Simulation summary

We ran DFT-PBE on GaInSc2N4 (Cmmm) and found that its unit-cell parameter a is 6.373 Å, its lattice constant b is 9.173 Å, its lattice parameter c is 3.165 Å, its density is 5.931 g/cm³ and its average nearest-neighbor distance ⟨dNN⟩ is 2.210 Å. When AlGa3PAs3 (Cm) (+1.6% biaxial strain parallel to (010)) is calculated with PBE0@PBE, the calculated band gap is 2.15 eV. We ran PBE0 on Al3B4N7 (Cm) (2 GPa) and found that its calculated lowest direct bandgap is 5.290 eV. When luzonite-type In0.25Ga0.75As is calculated with HSEsol, the calculated band gap is 0.56 eV. As measured, In0.25Ga0.75As (alloy, F-43m) has a band gap of 1.18 eV (film, strained on GaAs, optical measurement). We ran SevenNet-l3i5 (machine-learned potential) on AgY6Li (P-6m2) and found that its V/N is 28.9 Å³ per atom. We ran DFT-PBEsol on ordered ZrS0.5Se1.5 (C2) and found that its formation energy is -1.01 eV/atom. When Nb3TiSe8 (C2/m) is calculated with SevenNet-l3i5 (machine-learned potential), the formation energy is -0.73 eV/atom. We ran DFT-PBEsol on AlCrMo (I4mm) and found that its unit-cell parameter a is 3.067 Å, its lattice parameter c is 8.797 Å, its density is 7.021 g/cm³ and its average nearest-neighbor distance ⟨dNN⟩ is 2.545 Å. We ran DFT-PBE on Ge3Sn (Cm) (remark: doubtful: it includes the strain energy of another functional's geometry) and found that its formation energy is 0.07 eV/atom. When InKS2 (R-3m) (+1.5% biaxial strain in (0001), no Poisson relaxation) is calculated with HSE06@PBE, the calculated lowest direct bandgap is 2.972 eV. We ran non-SCC DFTB (tight binding) on 4H-silicon carbide (+2.4% biaxial strain parallel to (0001)) and found that its lowest optical phonon frequency at Γ (imaginary shown as negative) is 188.7 cm⁻¹. We ran DFT-PBE on Mn2Er3Ge3 (Cmcm) and found that its unit-cell parameter a is 4.189 Å, its lattice constant b is 10.88 Å and its lattice parameter c is 13.88 Å.